When an In atom (bonded to 6 O; 3.54 Å from the defect) at interstitial H (charge -1; as a hydroxyl; nearest metals Zn at 2.6 Å, In at 2.7 Å, In at 2.7 Å, In at 2.7 Å and In at 2.9 Å) in a-InGaZnO4 (cooling rate 270 K/ps) is calculated with HSE06 on r2SCAN geometries (remark: such values missed their lab check, which had only other elements; a learned potential made the glass; it may ionize in a larger cell; metals trap two of the electrons, and in HSE06 such forms are almost never as stable as charge +1), the ¹¹⁵In quadrupolar coupling constant C_Q is -102 MHz.